{"compound": "K₄AuO", "space_group": "Cmcm", "method": "r²SCAN", "median-to-maximum ratio of the plasma frequencies along the three principal axes": 0.74, "total solar absorptance of a smooth, flat surface [%]": 78, "Q_LSP (−ε′/ε″) at 1550 nm": 0.44, "reflectance R at λ = 1550 nm [%]": 54, "reflectance difference between polarizations at 1550 nm [points]": 27}